DFT results

non-polar orthorhombic (Pbcn) HfO2 with Sr on 6.25% of the cation sites and compensating vacancies on 3.12% of the O sites, with the dopants filling adjacent cation planes in turn, normal to the polar phase's c axis (stress-free, Hf30Sr2O62 cell) was studied in r2SCAN+rVV10 (remark: not checked against measurements), where its calculated bandgap energy (counting any defect levels) equals 4.18 eV.
Within r2SCAN+rVV10, calcium and titanium co-doped Al0.75Sc0.25N, rocksalt phase, at 8.33% and 8.33% of the cation sites, respectively (stress-free, one quasi-random Al28Sc12Ti4Ca4N48 cell) (remark: the same calculation in HSE06 missed its lab check) is found to have a calculated bandgap energy (counting any defect levels) of 0.45 eV.
an anatase cell of 16 TiO2 units with boron replacing 1 of the titanium atoms and 1 H in the interstices (lowest arrangement found, stress-free, space group P1) was studied in HSE06 on r2SCAN+rVV10 geometries (remark: not checked against measurements), where its calculated bandgap energy equals 3.68 eV.
Within DD-PBE0 on r2SCAN+rVV10 geometries, perovskite CaTiO3:K with 2 K on Ca sites and 1 O vacancy in a 8-formula-unit supercell (lowest arrangement found, stress-free, space group Pm) (remark: not checked against measurements) is found to have a calculated bandgap energy of 3.86 eV.
Within LDA, rock-salt MgO with 8 Zn for Mg in 16 formula units (one quasi-random cell, stress-free, space group P1) (remark: not checked against measurements) is found to have a calculated bandgap energy of 2.23 eV.
Within HSE06 on r2SCAN+rVV10 geometries, wz-Al0.75Sc0.25N:Mg,Hf with 8.33% Mg and 8.33% Hf as percentages of all cation sites (stress-free, one quasi-random Al28Sc12Hf4Mg4N48 cell, lowest unconstrained path found for polarization reversal in 48 formula units) is found to have a calculated bandgap energy (at the transition state) of 2.69 eV.
planar layered-hexagonal ZnS, constrained flat (stress-free) was studied in GGA-PBEsol (remark: the same calculation in HSE06 missed its lab check), where its calculated bandgap energy equals 1.15 eV.
Within HSE, polar orthorhombic (Pca21) ZrO2 with Ba on 3.12% of the cation sites and Mo on 3.12% of the cation sites (stress-free, one quasi-random Zr30BaMoO64 cell) (remark: not checked against measurements) is found to have a calculated bandgap energy (counting any defect levels) of 3.41 eV.
polar orthorhombic (Pca21) ZrO2 with Sc on 12.5% of the cation sites and compensating vacancies on 3.12% of the O sites ((001) film at +2% biaxial strain, one quasi-random Zr28Sc4O62 cell, uniform polarization reversal with oxygen crossing the cation planes, through Pbcm) was studied in HSE06 on r2SCAN+rVV10 geometries (remark: the polar phase is strongly distorted), where its calculated bandgap energy (at the transition state) equals 4.59 eV.
HfO2 (polar orthorhombic, No. 29) doped with Al and V on 6.25% and 6.25% of the cation sites respectively (stress-free, one quasi-random Hf28Al2V2O64 cell, uniform polarization reversal with the polar and spacer layers swapping roles) was studied in HSE06 on r2SCAN+rVV10 geometries, where its calculated bandgap energy (at the transition state) equals 3.43 eV.
Within HSE06 on r2SCAN+rVV10 geometries, the polar o-phase of Hf0.5Zr0.5O2 (Pca2₁) ((101) film at -1% biaxial strain, one quasi-random Hf16Zr16O64 cell, uniform polarization reversal with the polar and spacer layers swapping roles) is found to have a calculated bandgap energy (at the transition state) of 6.03 eV.
antipolar Pbca Hf0.5Zr0.5O2 co-doped with 3.12% Sc on the cation sublattice and 1.56% H on the anion sublattice (stress-free, one quasi-random Zr16Hf15ScO63H cell) was studied in HSE06 on r2SCAN+rVV10 geometries (remark: not checked against measurements), where its calculated bandgap energy (counting any defect levels) equals 5.56 eV.